1. a Si vacancy near the interface of Hf0.5Zr0.5O2/SiO2 on Si(001), 7.2 Å into the Si from interface 1, the upper (001) face of Si against SiO2, at a site bonded to 4 Si, Fermi level at the VBM of Si, against Si: HSE (remark: one site in one model; not checked against measurements) formation energy (q = -2) 5.67 eV
2. Si dangling bond (backed by two Si and one O) with added F near the interface of SiO2 on Si0.75Ge0.25(001) strained to Si, 0.8 Å from interface 2 on the Si₀.₇₅Ge₀.₂₅ side: r²SCAN (remark: one site in one model; shallow levels aren't counted; a lower structure may be missing) stable charge state across the Si₀.₇₅Ge₀.₂₅ band gap 0.00 e
3. amorphous ternary oxide containing indium and gallium in a mole ratio of 1 to 2, Ga atom (with a share of the trapped electrons; neighbours O at 1.84 and 2.07 Å; nearest metal In at 2.75 Å; 0.8 Å from the defect) at an O vacancy with one H 2.7 Å away (charge -1; as H on metal; the missing O was bonded to 1 In and 2 Ga; the metals nearest to the vacant site are Ga at 0.8 Å, In at 2.3 Å, Ga at 2.8 Å, Ga at 3.2 Å and Ga at 3.5 Å): r²SCAN (remark: not checked against measurements; a learned potential made the glass; metals trap two of the electrons, and in HSE06 such forms are almost never as stable as charge +1; without the cell's charged background, about 0.2 eV higher per unit of positive charge; with the core hole its sign may differ) Ga 1s XPS binding energy shift (initial-state approximation) referenced to the mean of all Ga sites in the defect-free film 0.14 eV, Ga 1s binding energy shift in the initial-state approximation, relative to the same atom without the defect 0.11 eV
4. protolytic elimination of HN(CH₃)₂ from SiH₃N(CH₃)₂ + (CH₃)₂NNH₂ to form SiH₃NHN(CH₃)₂ in the gas phase: PBE0-D3(BJ)//ωB97X-D3(BJ) ΔH_rxn at 298 K -1.2 kJ/mol
5. interstitial B at the metastable form of the coincidence interface of C54 TiSi2(001) with N-terminated TiN(111), one solute atom per 1.38 nm², matched at 7:19 surface cells, rotated by 4.2°, TiN strained by -3.1% and -3.6%, with a the shortest axis and c the longest: r²SCAN (remark: this method missed its lab check; an idealized interface, with no sites tried inside the TiN; the clean interface may be only metastable; the fracture surfaces are metastable; may depend strongly on the coverage; the host has moments that may be an artifact; the conductor would break within itself first) change in ideal work of separation per segregant atom, Rice-Wang thermodynamic model, segregant on the TiSi₂ fracture surface (negative if embrittling) -0.33 eV, solute effect on work of separation, ΔW_sep per unit area, solute on the TiSi₂ cleavage surface -0.04 J/m²
6. amorphous SiO₂ surface with 4.1 OH groups per nm², band of the O-H stretch of weakly hydrogen-bonded OH bonded to Si (one mode per cell) at the reacting site before the step O-H* + O-HfI3* → (O)2HfI2* + HI (earlier: HfI4 binds at O-H and loses I as HI), in-plane cell area of 1.5 nm²: rev-vdW-DF2 (remark: not checked against measurements; one small patch, and a learned potential made the glass) infrared band strength per cell for out-of-plane polarisation 140 km/mol
7. SiH2(NEt2)2 adsorbed on a free monolayer of h-BN, molecular adsorbate, areal density 0.74 nm⁻²: HSE06-D3//r²SCAN+rVV10 (remark: not checked against measurements) electronic adsorption energy ΔE_ads, exothermic negative -0.68 eV
8. Si₂CN₄ (Aea2), substitutional In impurity at the C site: DD-RSH-CAM (remark: a charge may not be stable; the carriers may be the host's own; this method missed its lab check) E(+3/+2) - E_VBM 0.18 eV, E_CBM - E(+3/+2) 7.28 eV, E(-1/-2) - E_VBM 5.45 eV, E_CBM - E(-1/-2) 2.01 eV, E(-2/-3) - E_VBM 5.61 eV, E_CBM - E(-2/-3) 1.85 eV
9. amorphous ternary oxide containing indium and zinc in a mole ratio of 1 to 1, Zn atom (bonded to 4 O; 3.82 Å from the defect) at an O vacancy with one H 2.3 Å away (charge -1; as H on metal; the missing O was bonded to 1 In and 3 Zn; the metals nearest to the vacant site are In at 1.9 Å, Zn at 2.0 Å, Zn at 2.2 Å, Zn at 2.2 Å and In at 3.0 Å): r²SCAN (remark: such values missed their lab check; a learned potential made the glass; it may ionize in a larger cell; metals trap two of the electrons, and in HSE06 such forms are almost never as stable as charge +1) ⁶⁷Zn quadrupole coupling C_Q (eQV_zz/h) -31.0 MHz, asymmetry η_Q of the quadrupole coupling tensor 0.39
10. amorphous oxide with a metal composition of In:Ga:Zn = 1:1:2, Zn atom (bonded to 4 O; 3.54 Å from the defect) at an O vacancy (charge 0; the missing O was bonded to 1 In and 2 Zn; nearest metals Zn at 1.9 Å, Zn at 2.0 Å, Ga at 2.7 Å, In at 2.7 Å and Zn at 3.5 Å): LAK on r²SCAN geometries (remark: such values missed their lab check; a learned potential made the glass) ⁶⁷Zn quadrupole coupling C_Q (eQV_zz/h) 42.4 MHz
11. β-Si₃N₄(0001) (NH₂: 6.0 nm⁻², NH: 6.0 nm⁻²), band of the scissor of CH2 bonded to C and N (mixed with the antisymmetric deformation of CH3 bonded to C; the higher in wavenumber of 2 such; one mode per cell) at the reacting site before the step N-Hf(NH2)(NEtMe)2* + NH3 → N-Hf(NH2)2(NEtMe)* + HNEtMe (earlier: Hf(NEtMe)4 binds at N-H and loses NEtMe as HNEtMe, then NH3 replaces the grafted group's NEtMe with NH2, releasing HNEtMe), in-plane cell area of 1.5 nm²: r²SCAN+rVV10 participation of the named motion in the band 48 %
12. Bi at the Σ13 (320)[001] symmetric tilt grain boundary in fcc Cu, one solute atom per 0.69 nm²: r²SCAN (remark: not checked against measurements) free-surface segregation energy, ΔE_seg^FS, relative to substitutional solute in bulk Cu, with the solute where cleavage leaves it (negative = segregation favored) -3.01 eV
13. amorphous oxide with a metal composition of In:Ga:Zn = 5:1:3, Zn atom (bonded to 4 O at 1.89 to 2.12 Å), melt-quench model no. 5, without defects: LAK on r²SCAN geometries (remark: such values missed their lab check; a learned potential made the glass; the sign means little, as η is near 1) ⁶⁷Zn quadrupole coupling C_Q (eQV_zz/h) 23.2 MHz
14. amorphous Ga-Zn oxide (Ga:Zn = 1:5), O atom (bonded to 2 Ga and 2 Zn; 3.87 Å from the defect) at interstitial H (charge -1; as H on metal; nearest metals Zn at 1.6 Å, Zn at 1.8 Å, Zn at 3.1 Å, Zn at 3.2 Å and Ga at 3.3 Å): HSE06 on r²SCAN geometries (remark: such values missed their lab check; a learned potential made the glass; usually not the lowest form at this charge; the sign means little, as η is near 1) ¹⁷O NMR quadrupolar coupling parameter C_Q -4.00 MHz
15. fragmentation of gaseous Mn(NH₂)(CO)₃ into Mn(CO)₃ and NH₂⁻ upon electron capture: PBE0-D3(BJ)//ωB97X-D3(BJ) (remark: not checked against measurements; the double hybrid and the other functionals disagree) thermodynamic threshold (T = 0 K) 2.50 eV
16. reaction Ni(cyclo[CCHCHCHCH])(Cp)* → Ni(Cp)* + cyclo[CCHCHCHCH]* on Ni/Si-terminated NiSi(010) (axes b < a < c): harmonic transition-state theory on r²SCAN+rVV10//rev-vdW-DF2 (remark: the same calculation in rev-vdW-DF2 missed its lab check on barriers; the surface itself rearranges; the barrier may be far too high, as the path may not begin at the reactant's lowest pose) lg(k_rev/s⁻¹) at 300 °C, site-normalised, unit coverages 3.4